Within transition-state theory on rev-vdW-DF2//r2SCAN+rVV10, tetrakis(ethylmethylamido)hafnium adsorbed on Si(110) at 1 ML H coverage (one H on every top-layer Si) (1.25 nm² surface unit cell) (remark: not checked against measurements; crowded by its periodic images) is found to have an Arrhenius activation energy for molecular desorption (250 °C) of 0.63 eV, a log10 of the rate coefficient for molecular desorption in s⁻¹ at 150 °C of 11.4 and a log10 of the rate coefficient for molecular desorption in s⁻¹ at 250 °C of 12.8.
RuO4 adsorbed on Si-OH/Ge-H-terminated Si0.5Ge0.5(100), every dimer having OH on its Si and H on its Ge, on alternate sides of the row (1.22 nm² surface unit cell) was studied in transition-state theory on rev-vdW-DF2//r2SCAN+rVV10 (remark: not checked against measurements; a lower, reacted state exists; an electron probably moves on adsorption; one random arrangement of the alloy), where its Arrhenius activation energy for molecular desorption (250 °C) equals 0.66 eV, its log10 of the rate coefficient for molecular desorption in s⁻¹ at 150 °C equals 8.0, its log10 of the rate coefficient for molecular desorption in s⁻¹ at 250 °C equals 9.5, its log10 of the rate coefficient for molecular desorption in s⁻¹ at 350 °C equals 10.6 and its log10 of the rate coefficient for molecular desorption in s⁻¹ at 450 °C equals 11.3.
Within transition-state theory on optB88-vdW//r2SCAN+rVV10, tetrakis(dimethylamido)hafnium adsorbed on a full inhibitor layer of aniline (bound by aniline → aniline*; 1.3 per nm²), less one molecule per cell, on clean Ir(111) (1.59 nm² surface unit cell) (remark: not checked against measurements; with estimated vibrations) is found to have an Arrhenius activation energy for molecular desorption (250 °C) of 2.51 eV, a log10 of the rate coefficient for molecular desorption in s⁻¹ at 150 °C of -5.4, a log10 of the rate coefficient for molecular desorption in s⁻¹ at 250 °C of 0.3 and a log10 of the rate coefficient for molecular desorption in s⁻¹ at 350 °C of 4.2.
Within transition-state theory on r2SCAN+rVV10, bis(N,N'-diisopropylacetamidinato)cobalt adsorbed on a-Si3N4 with an areal density of 4.3 per nm² for NH2 and 4.3 per nm² for NH (2.33 nm² surface unit cell) (remark: not checked against measurements; one patch of a glass that a learned potential made; the slab has a lower form) is found to have an Arrhenius activation energy for molecular desorption (250 °C) of 1.15 eV, a log10(ν_des / s⁻¹) for desorption of the intact molecule at 250 °C of 19.3, a log10 of the rate coefficient for molecular desorption in s⁻¹ at 150 °C of 5.7, a log10 of the rate coefficient for molecular desorption in s⁻¹ at 250 °C of 8.3, a log10 of the rate coefficient for molecular desorption in s⁻¹ at 350 °C of 10.1 and a log10 of the rate coefficient for molecular desorption in s⁻¹ at 450 °C of 11.3.
Within transition-state theory on r2SCAN+rVV10, bis(cyclopentadienyl)nickel adsorbed on amorphous SiO2 with 4.1 OH per nm² (1.45 nm² cell) (remark: not checked against measurements; one patch of a glass that a learned potential made; the slab has a lower form) is found to have an Arrhenius activation energy for molecular desorption (250 °C) of 0.73 eV, a log10(ν_des / s⁻¹) for desorption of the intact molecule at 250 °C of 16.3, a log10 of the rate coefficient for molecular desorption in s⁻¹ at 150 °C of 7.5, a log10 of the rate coefficient for molecular desorption in s⁻¹ at 250 °C of 9.2, a log10 of the rate coefficient for molecular desorption in s⁻¹ at 350 °C of 10.3 and a log10 of the rate coefficient for molecular desorption in s⁻¹ at 450 °C of 11.1.
Within transition-state theory on rev-vdW-DF2//r2SCAN+rVV10, Mo(CO)6 adsorbed on a full inhibitor layer of trimethoxy(phenyl)silane (bound by SiPh(OMe)3 + H* → SiC8H11O2* + CH4O; 1.8 per nm²), less one molecule per cell, on amorphous Al2O3 surface with an OH density of 7.2 nm⁻² (1.11 nm² surface unit cell) (remark: not checked against measurements; one patch of a glass that a learned potential made; the slab has a lower form; with estimated vibrations) is found to have an Arrhenius activation energy for molecular desorption (250 °C) of 0.61 eV, a log10 of the rate coefficient for molecular desorption in s⁻¹ at 150 °C of 10.1, a log10 of the rate coefficient for molecular desorption in s⁻¹ at 250 °C of 11.5 and a log10 of the rate coefficient for molecular desorption in s⁻¹ at 350 °C of 12.4.
Within transition-state theory on r2SCAN+rVV10, MoCl5 adsorbed on a full inhibitor layer of octylphosphonic acid (bound by OctPO3H2 → PC8H18O3* + ½ H2; 5.4 per nm²) on bare W(110) (1.48 nm² cell) (remark: not checked against measurements; each molecule is taken to wait as the bound ion; the adsorbed precursor is ionized, so this holds only at about one per cell; with estimated vibrations) is found to have an Arrhenius activation energy for molecular desorption (400 °C) of 1.56 eV, a log10(ν_des / s⁻¹) for desorption of the intact molecule at 400 °C of 16.8, a log10 of the rate coefficient for molecular desorption in s⁻¹ at 250 °C of 1.8, a log10 of the rate coefficient for molecular desorption in s⁻¹ at 400 °C of 5.2 and a log10 of the rate coefficient for molecular desorption in s⁻¹ at 550 °C of 7.3.
Within transition-state theory on rev-vdW-DF2//r2SCAN+rVV10, tetraisopropoxohafnium adsorbed on a full inhibitor layer of aniline (bound by aniline + OH* → C6H6N* + H2O; 4.2 per nm²) on amorphous HfO2 with 6.7 OH per nm² (1.19 nm² cell) (remark: not checked against measurements; crowded by its periodic images; one patch of a glass that a learned potential made; with estimated vibrations) is found to have an Arrhenius activation energy for molecular desorption (250 °C) of 0.76 eV, a log10 of the rate coefficient for molecular desorption in s⁻¹ at 150 °C of 10.8 and a log10 of the rate coefficient for molecular desorption in s⁻¹ at 250 °C of 12.5.
Within transition-state theory on r2SCAN+rVV10, tetrakis(dimethylamido)hafnium adsorbed on a full inhibitor layer of aniline (bound by aniline → C6H6N* + ½ H2; 3.9 per nm²), less one molecule per cell, on clean Cu(100) (1.01 nm² surface unit cell) (remark: not checked against measurements; with estimated vibrations) is found to have an Arrhenius activation energy for molecular desorption (250 °C) of 0.97 eV, a log10(ν_des / s⁻¹) for desorption of the intact molecule at 250 °C of 19.1, a log10 of the rate coefficient for molecular desorption in s⁻¹ at 150 °C of 7.6, a log10 of the rate coefficient for molecular desorption in s⁻¹ at 250 °C of 9.8 and a log10 of the rate coefficient for molecular desorption in s⁻¹ at 350 °C of 11.3.
Bis(ethylcyclopentadienyl)ruthenium adsorbed on a full inhibitor layer of p-toluidine (bound by toluidine → C7H8N* + ½ H2; 1.9 per nm²) on bare Ru(0001) (1.57 nm² cell) was studied in transition-state theory on optB88-vdW//r2SCAN+rVV10 (remark: not checked against measurements; with estimated vibrations), where its Arrhenius activation energy for molecular desorption (250 °C) equals 0.91 eV, its log10 of the rate coefficient for molecular desorption in s⁻¹ at 150 °C equals 7.4, its log10 of the rate coefficient for molecular desorption in s⁻¹ at 250 °C equals 9.5 and its log10 of the rate coefficient for molecular desorption in s⁻¹ at 350 °C equals 10.9.
Within transition-state theory on rev-vdW-DF2//r2SCAN+rVV10, bis(ethylcyclopentadienyl)ruthenium adsorbed on a full inhibitor layer of ethanethiol (bound by EtSH → C2H5S* + ½ H2; 5.0 per nm²), less one molecule per cell, on clean (100)-oriented TiN surface (1.78 nm² surface unit cell) (remark: not checked against measurements; with estimated vibrations) is found to have an Arrhenius activation energy for molecular desorption (250 °C) of 0.74 eV, a log10 of the rate coefficient for molecular desorption in s⁻¹ at 150 °C of 9.5, a log10 of the rate coefficient for molecular desorption in s⁻¹ at 250 °C of 11.2 and a log10 of the rate coefficient for molecular desorption in s⁻¹ at 350 °C of 12.3.
H2 adsorbed on AlN(0001), with NH2 on three in four of the top Al atoms and NH3 on the rest, carrying the product of N-H* + MoO2(acac)2 → N-MoO(OH)(acac)2* (1.00 nm² surface unit cell) was studied in transition-state theory on HSE06-D3(BJ)//r2SCAN+rVV10 (remark: not checked against measurements; the polar slab has an unscreened field; the precursor's own reaction is doubtful; the reference surface relaxed to a lower form), where its Arrhenius activation energy for molecular desorption (250 °C) equals 0.05 eV, its log10 of the rate coefficient for molecular desorption in s⁻¹ at 150 °C equals 12.7, its log10 of the rate coefficient for molecular desorption in s⁻¹ at 250 °C equals 12.8, its log10 of the rate coefficient for molecular desorption in s⁻¹ at 350 °C equals 12.9 and its log10 of the rate coefficient for molecular desorption in s⁻¹ at 450 °C equals 12.9.
HfCl4 adsorbed on a full inhibitor layer of aniline (bound by aniline + OH* → C6H6N* + H2O; 4.9 per nm²), less one molecule per cell, on hydroxylated w-ZnO(0001) with 5.6 bridging OH nm⁻² (1.44 nm² surface unit cell) was studied in transition-state theory on rev-vdW-DF2//r2SCAN+rVV10 (remark: not checked against measurements; the polar slab has an unscreened field; with estimated vibrations), where its Arrhenius activation energy for molecular desorption (250 °C) equals 0.36 eV, its log10 of the rate coefficient for molecular desorption in s⁻¹ at 150 °C equals 12.1 and its log10 of the rate coefficient for molecular desorption in s⁻¹ at 250 °C equals 13.0.
Within transition-state theory on r2SCAN+rVV10, H2 adsorbed on disordered RuO2 layer on Ru(0001), with 3.8 OH per nm² (a model of ruthenium's native oxide), carrying the product of O-H* + MoO2Br2 → O-MoO2Br* + HBr (1.57 nm² surface unit cell) (remark: not checked against measurements; one patch of a glass that a learned potential made) is found to have an Arrhenius activation energy for molecular desorption (250 °C) of 0.00 eV, a log10(ν_des / s⁻¹) for desorption of the intact molecule at 250 °C of 12.8, a log10 of the rate coefficient for molecular desorption in s⁻¹ at 150 °C of 12.7, a log10 of the rate coefficient for molecular desorption in s⁻¹ at 250 °C of 12.7, a log10 of the rate coefficient for molecular desorption in s⁻¹ at 350 °C of 12.7 and a log10 of the rate coefficient for molecular desorption in s⁻¹ at 450 °C of 12.7.
Dicarbonyl(cyclopentadienyl)cobalt adsorbed on a full inhibitor layer of acetylacetone (enol) (bound by Hacac → C5H7O2* + ½ H2; 2.7 per nm²), less one molecule per cell, on clean Co(0001) (1.47 nm² surface unit cell) was studied in transition-state theory on rev-vdW-DF2//r2SCAN+rVV10 (remark: not checked against measurements; with estimated vibrations), where its Arrhenius activation energy for molecular desorption (250 °C) equals 2.13 eV, its log10 of the rate coefficient for molecular desorption in s⁻¹ at 150 °C equals -6.8, its log10 of the rate coefficient for molecular desorption in s⁻¹ at 250 °C equals -1.9 and its log10 of the rate coefficient for molecular desorption in s⁻¹ at 350 °C equals 1.4.
Within transition-state theory on rev-vdW-DF2//r2SCAN+rVV10, MoCl5 adsorbed on a full inhibitor layer of trimethoxy(propyl)silane (bound by Si(nPr)(OMe)3 + H* → SiC5H13O2* + CH4O; 2.0 per nm²), less one molecule per cell, on native oxide of tungsten, modeled as amorphous WO3 with 4.1 OH per nm² (1.46 nm² surface unit cell) (remark: not checked against measurements; one patch of a glass that a learned potential made; with estimated vibrations) is found to have an Arrhenius activation energy for molecular desorption (400 °C) of 0.75 eV, a log10 of the rate coefficient for molecular desorption in s⁻¹ at 250 °C of 10.0, a log10 of the rate coefficient for molecular desorption in s⁻¹ at 400 °C of 11.6 and a log10 of the rate coefficient for molecular desorption in s⁻¹ at 550 °C of 12.6.
(cyclopentadienyl)tris(dimethylamido)hafnium adsorbed on hexagonal-phase La2O3(0001) hydroxylated to 10.0 OH groups/nm² (1.20 nm² surface unit cell) was studied in transition-state theory on r2SCAN+rVV10 (remark: not checked against measurements; includes a rearrangement of the surface; the slab has a lower form; the surface has many forms, and lower ones may exist), where its Arrhenius activation energy for molecular desorption (250 °C) equals 1.31 eV, its log10(ν_des / s⁻¹) for desorption of the intact molecule at 250 °C equals 23.0, its log10 of the rate coefficient for molecular desorption in s⁻¹ at 150 °C equals 7.4, its log10 of the rate coefficient for molecular desorption in s⁻¹ at 250 °C equals 10.4 and its log10 of the rate coefficient for molecular desorption in s⁻¹ at 350 °C equals 12.4.